Compound, Space group, Case, Theory, Result
Ag1 Ba2 Ga4 Ge3, "P-4m2, no. 115", -, MS-B86bl, average DOS within approximately ±0.4 eV of the Fermi level 0.354 states/eV per atom
Mo1 Te8 Ti1 W2, "P3m1, no. 156", "neutral V_W center (site 2 of 2), calculated in a cell of 36 atoms", rev-vdW-DF2, average DOS within approximately ±0.4 eV of the Fermi level 0.516 states/eV per atom
A15 V3Al, -, "Ag_Al center, 25% Ag-doped", DFT (LDA), average DOS within approximately ±0.4 eV of the Fermi level 1.294 states/eV per atom; cell spin magnetic moment 0.000 μB; maximum local spin moment 0.000 μB
TiAgCuAl9, P4mm, "neutral Al vacancy (next to 2 Ag, 8 Al and 2 Cu), 24-atom cell", DFT (r2SCAN), average DOS within approximately ±0.4 eV of the Fermi level 0.394 states/eV per atom
Ir1 Sc2, "Fd-3m, no. 227", "Hf_Sc center (6-fold site), on 1 of 16 sublattice sites", DFT-PBEsol, average DOS within approximately ±0.4 eV of the Fermi level 0.788 states/eV per atom
Mo3 Nb2 Ti1, "P4/mmm, no. 123", "Ta_Nb center, on 1 of 8 sublattice sites", DFT-PBEsol, average DOS within approximately ±0.4 eV of the Fermi level 1.013 states/eV per atom
C1 Ge5 Si2, "Pm, no. 6", "neutral F_i center, calculated in a cell of 32 atoms", DFT (r2SCAN), average DOS within approximately ±0.4 eV of the Fermi level 0.126 states/eV per atom
Ba1 Cu1 Sn1, "P-6m2, no. 187", "Co_Cu center, on 1 of 8 sublattice sites", hybrid DFT (HSE06), average DOS within approximately ±0.4 eV of the Fermi level 0.477 states/eV per atom; spin polarization near EF 4.01 %; cell spin magnetic moment 2.286 μB; maximum local spin moment 2.123 μB
Ir1 Si3 Th1, "I4mm, no. 107", "Ga_Si center (5-fold site), 3.7% Ga-doped, at a (001) biaxial strain of -2% (ordered structure's axes)", DFT-PBEsol, average DOS within approximately ±0.4 eV of the Fermi level 0.395 states/eV per atom
Ge2 Hf1 Ta1 V2, "P4mm, no. 99", -, HISS, average DOS within approximately ±0.4 eV of the Fermi level 0.271 states/eV per atom
Cu1 Ga1 Pt2, "I4/mmm, no. 139", "neutral Cu_Pt center, calculated in a cell of 32 atoms", hybrid DFT (HSE06), average DOS within approximately ±0.4 eV of the Fermi level 0.200 states/eV per atom
Ca2 Ge4 Ir3 Ni1, "C222, no. 21", "Sn_Ge center (site 1 of 3), on 1 of 12 sublattice sites", AM05, average DOS within approximately ±0.4 eV of the Fermi level 0.556 states/eV per atom